First-principles data

Compound  Symmetry  Case  Functional  Remark  Result
diffusion of the interstitial H along the coincidence interface of tetragonal MoSi2(110) with Ru(0001)  -  heterointerface cell of 7:19 surface cells at 4.2°, Ru lattice strained to fit by 1.6% and 1.3%  DFT-PBEsol  the same calculation in r2SCAN missed its lab check; an idealized interface  migration energy barrier in the [-111] direction 0.45 eV; migration activation energy in-plane, at right angles to [-111] 0.45 eV; lowest-direction migration energy relative to bulk 0.03 eV; migration barrier in the easiest direction minus the bulk's, plus the segregation energy -0.91 eV
rock-salt PbSe  Fm-3m  F_i defect  DD-RSH-CAM + a hydrogenic model with r²SCAN's band mass  a lower state may be missing; spin-orbit coupling matters here, and is left out; this method missed its lab check  ε(-/0) − E_v 0.00 eV; E_c − ε(-/0) 0.54 eV
CH3F* → CH3* + F* on the Al-terminated Ni2Al3(10-11) surface  -  -  RPBE//rev-vdW-DF2  not checked against measurements  Δ_rE for separately adsorbed species -2.96 eV
P diffusion along the (11-22)[1-100] symmetric tilt grain boundary in hcp Ru  -  -  DFT-r2SCAN  this method missed its lab check  segregation energy referenced to the solute's lowest-energy site in bulk Ru (negative values favor segregation) -0.64 eV
a-InGaO (In:Ga = 2:1)  -  O atom (bonded to 2 In and 2 Ga; 3.43 Å from the defect) at interstitial H (charge +1; as a hydroxyl; nearest metals Ga at 2.6 Å, In at 2.7 Å, In at 2.8 Å, In at 2.8 Å and Ga at 3.1 Å)  LAK on r²SCAN geometries  such values missed their lab check; a learned potential made the glass; the sign means little, as η is near 1  ¹⁷O quadrupole coupling constant (C_Q) 1.46 MHz
β-Si3N4(0001) with 6.0 NH2 and 6.0 NH per nm²  -  Cl atom (in Cl4Ta; bonded to Ta; one of 4 alike) of the adsorbed product of the step N-H* + TaCl5 → N-TaCl4* + HCl, coverage 0.67 per nm²  PBEsol ΔSCF on r²SCAN+rVV10 geometries  its lab check passed, but had no case like this; the product may have lower forms  Cl 2p3/2 binding energy (referenced to the vacuum level of the adsorbate-free surface, calibrated to one measured line) 202.46 eV
hexagonal GaN  -  Pt_Ga defect, charge +1, spin 1, about Cs symmetry, nucleus: N with 3 Ga at 1.94 to 1.99 Å and 1 Pt at 2.03 Å, 2.03 Å from the atom with the most spin, mean of 2 alike  DFT-HSE06  the ground state is unsure  isotropic hyperfine parameter A_iso of ¹⁴N 10.5 MHz; dipolar hyperfine coupling T of ¹⁴N (A∥ = A_iso + 2T) 4.61 MHz; quadrupolar coupling constant C_Q for nitrogen-14 2.13 MHz; quadrupolar asymmetry parameter η_Q 0.23; site spin magnetisation (Voronoi-cell integration) 0.248 electrons; integrated s spin density inside the atomic PAW sphere 0.010 electrons
amorphous oxide with a metal composition of In:Ga:Zn = 10:1:1  -  In atom (bonded to 5 O at 2.13 to 2.30 Å), melt-quench model no. 6, without defects  LAK on r²SCAN geometries  such values missed their lab check, which had only other elements; a learned potential made the glass  ¹¹⁵In quadrupolar coupling constant C_Q 189 MHz
Cl-for-Si substitution at the (114)[1-10] symmetric tilt grain boundary in MoSi2 with the C11b structure  -  solute coverage of one atom per 0.81 nm²  DFT-PBEsol  not checked against measurements; the fracture surfaces are metastable  Rice-Wang change in cleavage work per impurity atom (negative when embrittling), impurity left in place on cleavage -3.42 eV
(Be, Si)-codoped GaN in the rocksalt structure (4.17% and 4.17% of cation sites, respectively)  -  fully relaxed, single Ga44Be2Si2N48 SQS  HSE06 on r²SCAN+rVV10 geometries  the same calculation in r2SCAN+rVV10 missed its lab check  ΔE vs. wurtzite (B4) 953.6 meV per formula unit
4H-SiC(11-20) surface covered with nitrided SiO2  -  Si atom (bonded to 4 C at 1.85 to 1.96 Å; 3.0 Å from the defect's centre; 5.3 Å into the 4H-SiC from the other interface) at interstitial H (charge +1; 7.3 Å into the 4H-SiC from the interface) in a stack  PBEsol ΔSCF on HSE06 geometries  atoms' shifts narrowly missed their lab check; one small model of the interface; the frozen core made Si's shifts 12% too large in test molecules  Si 2p binding energy shift with respect to the same atom without the defect 0.95 eV; Si 2p binding-energy shift excluding final-state screening, vs. the same atom with no defect 0.97 eV; Si 2p ΔBE, final-state part (with defect minus without, same atom) -0.02 eV
Sc/H co-substituted polar orthorhombic ZrO2, Sc at 6.25% of the cation sublattice and H at 3.12% of the anion sublattice  -  fully relaxed, single Zr30Sc2O62H2 SQS  r²SCAN+rVV10  -  effective coordination number (ECN) of Sc 6.9; mean bond distance of Sc to its bonded neighbours 2.154 Å; effective coordination number (ECN) of Zr 6.7; mean bond distance of Zr to its bonded neighbours 2.144 Å; effective coordination number (ECN) of O 3.4; mean bond distance of O to its bonded neighbours 2.142 Å
gaseous SeH(hmds)  -  name: (bis(trimethylsilyl)amido)hydridoselenium  ωB97M-V//ωB97X-D3(BJ)  -  cation relaxation energy (E_relaxed − E_neutral geometry) -1.28 eV
the reaction Rh(EtCp)(chd)* → Rh(chd)* + (EtCp)* on Rh(211) precovered with 7.3 CO per nm²  -  1.78 nm² cell, chd: 1,3-cyclohexadiene  harmonic transition-state theory on RPBE//rev-vdW-DF2  the barrier may be far too high, as the path may not begin at the reactant's lowest pose; a lower path may have been missed; may be too fast, as any rise to the separated fragments isn't counted; the reactant is unbound in this method, so this means little  log10 k_f(200 °C) in s⁻¹ -14.7; log10 k_f(300 °C) in s⁻¹ -10.1; log10 k_f(400 °C) in s⁻¹ -6.9
CH3CHCH2* → CH2CHCH2* + H* on Al/Co-terminated CoAl(110) with 6.6 preadsorbed AlCl per nm²  -  surface cell area 0.91 nm²  RPBE//rev-vdW-DF2  the layer rearranges into a higher form than its reference, and a lower one may exist; the reactant is unbound in this method, so this means little  reaction barrier measured from the adsorbed reactant 1.31 eV
HNMe2 adsorbed on α-cristobalite SiO2(101) with 4.9 Si-H per nm²  -  adsorbed without dissociation, 0.61/nm²  r²SCAN+rVV10  -  Bader charge on the adsorbate (net, positive for electron loss) 0.06 e; vacuum level shift upon adsorption -0.51 eV
interstitial O near the a-Al2O3/a-SiO2 interface  -  on the a-Al2O3 side, 5.5 Å from interface 2, bonds: 1 O at charge +2, 2 Al at charge -2  TASK  one site in one model; includes a wider rearrangement of the stack; not converged with the cell's size; an unsure charge correction; the same calculation in HSE06 missed its lab check  effective electron correlation energy, U_eff, of the defect in charge state +1 0.90 eV
the reaction SiH2I2* → SiH2I* + I* on Si-terminated CoSi2(111) precovered with 1.3 iPr-amd per nm²  -  1.49 nm² cell, iPr-amd: N,N'-diisopropylacetamidinate  optB88-vdW//rev-vdW-DF2  the same calculation in rev-vdW-DF2 missed its lab check on clean surfaces' barriers; the clean surface's cell may differ in width; it binds differently on the clean surface  ΔΔE_TS (covered − clean, each vs. gas phase) -0.05 eV
initially bare diamond(100), with symmetric dimers (2×1), after adsorbing 15.8 HF per nm²  -  removal of one surface atom as CF2(g), 1.01 nm² surface cell  rev-vdW-DF2//r²SCAN+rVV10  not checked against measurements; an upper bound; r2SCAN+rVV10's magnetism here may be an artefact  lowest removal energy found among the sites, with any ligands supplied by the surface 5.68 eV
low-density amorphous InGaZnO4 (5.53 g/cm³)  -  In atom (neighbours O at 2.07, 2.10, 2.27, 2.39 and 2.44 Å; nearest metal Zn at 3.14 Å; 2.1 Å from the defect) with the most spin in its sphere at an O vacancy with one H 2.1 Å away (charge 0; as H on metal; the missing O was bonded to 2 In and 1 Zn; the metals nearest to the vacant site are In at 2.1 Å, In at 2.1 Å, Zn at 2.4 Å, Zn at 3.6 Å and Zn at 3.6 Å)  HSE06 on r²SCAN geometries  not checked against measurements; a learned potential made the glass; the structure isn't a minimum in HSE06; it may ionize in a larger cell; this method's Ga and In couplings were 30 to 70% too small in two measured radicals; the isotropic part lacks core polarization; this form is never the stable one in HSE06  isotropic ¹¹⁵In HFCC 3503 MHz; weakest principal hyperfine coupling to the indium-115 nucleus 3436 MHz; intermediate-magnitude principal value of the ¹¹⁵In hyperfine tensor 3441 MHz; A_max(¹¹⁵In) (hyperfine principal value of largest magnitude) 3633 MHz
H_i defect in amorphous In-Hf-Zn oxide, cation ratio In:Hf:Zn = 3:1:2  -  N = 145 atoms, sample 4  DD-PBE0 + transition-state theory with r²SCAN prefactors  a learned potential made the glass; the activation energy is too high, to judge by measurements on In-Ga-Zn oxides  log10 D (cm²/s) at 100 °C, q = +1 -18.3; log10 D (cm²/s) at 200 °C, q = +1 -15.0; log10 D (cm²/s) at 300 °C, q = +1 -12.8; log10 D (cm²/s) at 400 °C, q = +1 -11.2
gas-phase dissociative electron attachment e⁻ + BMe2(dmae) → BMe(dmae) + CH3⁻  -  dmae: 2-dimethylaminoethoxo  B2GP-PLYP-D3(BJ)//ωB97X-D3(BJ)  not checked against measurements  thermochemical onset at 0 K 4.07 eV
alpha-germanium  -  substitutional Ce dopant  r²SCAN with HSE06 band edges  a further charge may be stable; this method missed its lab check  highest thermodynamically stable charge state 1 e; lowest value of q among the stable charge states -1 e
beta-Ga2O3  C2/m  Fe_Ga–Hf_Ga, lowest-energy configuration for each charge state  DFT-HSE06  the supercell may bias an open shell's anisotropy; not checked against measurements  lowest eigenvalue of the elastic dipole tensor in charge state +1, with the Fermi level at the VBM (positive for lattice expansion) 9.8 eV; P_2 (principal elastic dipole components ordered P_1 ≤ P_2 ≤ P_3, positive = expansive), q = +1, E_F = E_VBM 11.5 eV; largest principal value of the elastic dipole tensor in charge state +1 with the Fermi level at the VBM (positive for lattice expansion) 12.1 eV